{"compound": "amorphous InGaZnO4 (a-InGaZnO4)", "system": "O atom (bonded to 2 In and 1 Ga; 3.69 Å from the defect) at interstitial H (charge +1; as a hydroxyl; nearest metals Ga at 2.3 Å, Ga at 2.4 Å, Zn at 2.6 Å, Zn at 2.6 Å and Ga at 2.9 Å)", "method": "r2SCAN", "remark": "such values missed their lab check; a learned potential made the glass", "NQCC C_Q for ¹⁷O [MHz]": 5.13, "quadrupole asymmetry parameter η": 0.35}